DFT results

* trigonal Nb2TiSiC4 in P3m1, +2.4% uniaxial strain along [11-20]: SevenNet-l3i5 (machine-learned potential) energy relative to the unstrained structure 2.707 meV atom⁻¹, longitudinal stress in uniaxial tension (+) or compression (−) 2.550 GPa
* rhombohedral Al4PAsSb2 in R3m, +3.6% shear strain between [1-100] and [11-20]: optB86b-vdW energy relative to the unstrained structure 3.835 meV atom⁻¹, τ 1.327 GPa
* rhombohedral In2Al2As3Sb in R3m, +3% uniaxial strain along [1-100], other dimensions held: SG4 energy relative to the unstrained structure 6.558 meV atom⁻¹, longitudinal stress in uniaxial tension (+) or compression (−) 2.693 GPa
* tetragonal MgAl2Se4 in I-42m, +1.5% biaxial strain in the (001) plane: DFT (PBEsol) energy relative to the unstrained structure 2.652 meV atom⁻¹, half-trace of the in-plane stress tensor (compression negative) 1.122 GPa